Computed values

When an In atom (bonded to 6 O; 3.21 Å from the defect) at an O vacancy (charge +2; the missing O was bonded to 2 In and 1 Ga; nearest metals Ga at 1.7 Å, In at 2.1 Å, In at 2.3 Å, In at 3.2 Å and Ga at 3.3 Å) in amorphous indium gallium zinc oxide with an atomic ratio of In:Ga:Zn = 3:1:1 is calculated with r2SCAN (remark: such values missed their lab check, which had only other elements; a learned potential made the glass), the C_Q(¹¹⁵In) is -99 MHz and the asymmetry parameter η of the electric field gradient tensor is 0.76.

We ran LAK on r2SCAN geometries on an In atom (bonded to 5 O; 3.78 Å from the defect) at interstitial H (charge -1; as H on metal; nearest metals In at 1.7 Å, Ga at 2.7 Å, In at 2.8 Å, Ga at 2.8 Å and Ga at 3.4 Å) in amorphous In-Ga oxide (In:Ga = 1:1) (remark: such values missed their lab check, which had only other elements; a learned potential made the glass; usually not the lowest form at this charge) and found that its C_Q(¹¹⁵In) is 143 MHz.